Computed values

formula & space group & case & method & minimum silicon–oxygen separation r$_{min}$ [Å] & spring constant for stretching between silicon and the closest oxygen atom [eV/Å²] & Si–O distance to the 2nd nearest O atom [Å] & Si–O stretching force constant for the 2nd nearest O atom [eV/Å²] & d(Si–O) for the 3rd nearest O atom [Å] & Si–O bond-stretching force constant k (3rd closest O atom) [eV/Å²] \\
\hline
α-Al$_2$O$_3$ & R$\bar{3}$c & Si substituting for Al (SiAl), charge -1 & r²SCAN & 1.82 & 5.0 & 1.87 & 2.9 & 2.02 & -0.1 \\